Simulation summary

[LDA] HfSi5C6 in P3m1: directional harmonic mean hole mass ⟨1/m_h*⟩⁻¹ = 0.794 m_e
[LDA] CsCl-type LiPd in Pm-3m: formation energy per atom = -0.41 eV per atom
[PBEsol] WMoSe4, two-dimensional (2D) nanosheet: theoretical VBM–CBM gap = 1.57 eV
[rigid-ion Morse (force field)] Sr3ZrTi2O9 in P-3m1, -1.5% (11-20) biaxial strain: strain energy per atom = 6.110 meV atom⁻¹, average in-plane stress (tensile positive) = -5.210 GPa
[revPBE] KScF4 in I-4m2: conduction-band effective mass = 2.08 m_e
[PET-OMat-S (machine-learned potential)] Ta4NbN5 in P-6m2: volume per atom = 11.0 Å³/atom
[PBEsol] ZnAl2GeO6 in P-6m2: average DOS within approximately ±0.2 eV of the Fermi level = 0.078 states/eV per atom
[HSE06@PBE] perovskite KMgF3, +3% equibiaxial strain in (001), other strain components zero: theoretical VBM–CBM gap = 9.07 eV